First-principles data

Q: What does DFT-r2SCAN give for ScIr3B2 (space group P6/mmm) (remark: metallic, and in good metals electrons carry most of the heat)?
A: The Pugh's ductility index (B/G) is 1.82, the longitudinal elastic wave velocity (v_l) is 5.84 km s⁻¹, the transverse sound velocity is 3.29 km s⁻¹, the average acoustic velocity is 3.66 km s⁻¹, the characteristic Debye temperature Θ is 465 K and the κ_L,min is 1.3 W/(m K).

Task: estimate the DFT-r2SCAN result for Ag3AuIn (space group Pnma).
Answer: worst-axis ρ_0λ 17.7 ×10⁻¹⁶ Ω m²

Q: What does DFT-r2SCAN give for Co4Ni7Pt (space group P-1)?
A: The magnetic moment on the platinum atom is 0.34 Bohr magnetons.

Q: What does DFT-HSE06 give for TlNiRhCl6 (space group P312)?
A: The calculated energy band gap is 3.12 eV.

Q: What does DFT-r2SCAN give for Na2CuRhF8 (space group P-1)?
A: The cell volume per atom is 13.2 Å3/atom.

Q: What does r²SCAN+SOC give for CsSn3Br7 (space group C2/m)?
A: The spin-splitting energy ΔE (VB) is 0.00 meV, the valence-band spin-splitting constant is 0.00 eV Å, the magnitude of the conduction-band spin splitting is 0.00 meV and the conduction-band spin-splitting coefficient α is 0.00 eV Å.

Q: What does r²SCAN+rVV10 give for FrCuCl4 (space group C2/c)?
A: The effective mass of holes normal to the (100) plane is 8.5 m0, the b-axis hole effective mass is 13 m0 and the m_h* (∥ c) is 19 m0.

Task: estimate the DFT-r2SCAN result for MnCo4Ga3 (space group Pmmm).
Answer: wavelength of the dip in reflectivity 480 nm and dip reflectance 44 %

Q: What does DFT-r2SCAN give for Hf3Ti2Pt3 (space group P6_3/mcm)?
A: The Hf 5d partial density of states at the Fermi level per eV per Hf atom is 0.64, the Ti 3d partial density of states at the Fermi level per eV per Ti atom is 0.79 and the Pt 5d partial density of states at the Fermi level per eV per Pt atom is 0.12.

Q: What does DFT-r2SCAN give for Ta2Co5AlB2 (space group P4/mbm)?
A: The 5d-projected electron count per Ta site in the occupied bands is 4.0, the normalized first moment of the occupied Ta 5d projected density of states about E_F is -3.22 eV, the 3d-projected electron count per Co site in the occupied bands is 7.8, the normalized first moment of the occupied Co 3d projected density of states about E_F is -2.50 eV, the 3p-projected electron count per Al site in the occupied bands is 2.5 and the normalized first moment of the occupied Al 3p projected density of states about E_F is -3.96 eV.

Task: estimate the DFT-r2SCAN result for YScAg2Ge2 (space group P3m1).
Answer: worst-axis ρ_0λ 164 ×10⁻¹⁶ Ω m²

Q: What does r²SCAN+U+rVV10 give for TlAgFe2I8 (space group C2/m)?
A: The maximum local spin magnetic moment μ_spin within a sphere is 3.80 Bohr magnetons.

Task: estimate the r²SCAN+U result for Fr2LiCeBr6 (space group Fm-3m).
Answer: CBM effective mass 46.00 m0

Q: What does r²SCAN+rVV10 shifted to the HSE06 gap give for CsTlGa2Cl8 (space group R-3)?
A: The optical absorption edge at 1 μm⁻¹ (direct transitions only) is 5.48 eV, the calculated absorption onset relative to the band gap is 0.09 eV, the optical absorption edge at 10 μm⁻¹ (direct transitions only) is 5.86 eV, the coefficient of direct absorption for 589 nm light is 0.00 per μm and the η_max of an ideal 0.5 μm thick solar cell (direct transitions only) is 0.0 %.

Q: What does r²SCAN+U give for Ba2CoTeO6 (space group C2/m)?
A: The b-axis hole effective mass is 4.5 m0 and the m_h* (∥ a) is 11 m0.

Q: What does r²SCAN+U give for KNaMn2F6 (space group Cm)?
A: The cell volume per atom is 13.8 Å3/atom.